First-principles data

We ran r2SCAN on the (0001) face of Zr5Ge3N in P63/mcm (terminated by Zr3Ge3 over Zr2N) and found that its WF is 4.10 eV.

We ran r2SCAN on Ca substituting for Hf paired with Lu substituting for Hf in monoclinic hafnium oxide in P21/c and found that its metastable (2-/3-) level relative to the valence band maximum is 0.57 eV.

We ran r2SCAN+U on the (010) surface of Ca2NiWO6 in P21/c (ending in O over O) and found that its occupied surface-state energy relative to the VBM is 0.34 eV, its bulk CBM minus lowest unoccupied surface-state energy is 0.43 eV and its mean tensile surface stress (τ_11 + τ_22)/2 is 0.2 N/m.

We ran r2SCAN on a random alloy of ZnSn0.625Ge0.375P2 in I-42d and found that its mean atomic volume is 21.6 Å³/atom.

We ran r2SCAN on the (010) surface of LaPdSnGe in Cmcm (ending in Sn over La) and found that its surface energy γ is 1.16 J/m^2.

When the (101) surface of CO2 in P42/mnm (ending in O over C) is calculated with r2SCAN+rVV10, the shift of the outer O atoms toward the vacuum, relative to the slab midplane is 0.06 Å.

We ran HSE06 on the (110) surface of skutterudite IrP3 in Im-3 (ending in half a plane of P over 2 P, from the bulk band edges) and found that its E_vac − E_VBM is 4.55 eV.

We ran r2SCAN on the titanium nitride Ti4N5 in I4/m and found that its formation energy is -1.73 eV/atom.

When Cl substituting for O in corundum-type Mg4Ta2O9 in P-3c1 (Wyckoff position 12g (0.03, 0.35, 0.92)) is calculated with HSE06, the emission FWHM at 300 K for hole capture in charge state 0 is 0.74 eV.

We ran r2SCAN+rVV10 on the (1 0 0) face of boron sulfide (B2S3) in P21/c (terminated by B over 2 S and B, from the bulk band edges) and found that its E_vac − E_VBM is 6.58 eV.

We ran CCSD(T) embedded in RPA+ on As interstitial migration in hexagonal lanthanum oxide (charge state +3) (remark: The lowest form's or the saddle's largest moves, in the smaller cell and then in HSE06, add up to over 0.8 Å, so HSE06's value is less sure; In earlier runs, with structures that HSE06 relaxed itself, its barrier was 1.93 eV, so r2SCAN's may not suit this or the later methods; this method missed its lab check) and found that its migration barrier in the (0 0 1) plane is 2.51 eV.

We ran r2SCAN with HSE06 band edges on Sr on Y's site in Sr6Y2Al4O15 in C2 (remark: further charges may be stable) and found that its PL band width W(300 K) for electron capture by the 0 state is 0.67 eV.

When Zr substituting for La in pyrochlore lanthanum hafnate in Fd-3m is calculated with r2SCAN with HSE06 band edges, the emission FWHM at 300 K for hole capture in charge state 0 is 0.57 eV.

When ZrTeS in P3m1 is calculated with r2SCAN+rVV10, the out-of-plane distance between a layer's outermost nuclei is 3.18 Å, the relaxation strain of the exfoliated layer is 0.0 %, the interlayer d-spacing of the bulk is 6.36 Å and the min. interlayer contact length is 3.87 Å.

We ran r2SCAN on the (1 1 0) face of Ni2ZrAl intermetallic in Fm-3m (terminated by Ni2ZrAl over Ni2ZrAl) and found that its WF is 3.86 eV.

We ran r2SCAN on the (100) surface of ScTiCu4Ga2 in P4/mmm (ending in ScCu2Ga over TiCu2Ga and, on the other side, ending in TiCu2Ga over ScCu2Ga) and found that its surface energy averaged over both terminations is 1.70 J/m^2 and its mean direction-averaged surface stress (tensile positive) is 2.5 N/m.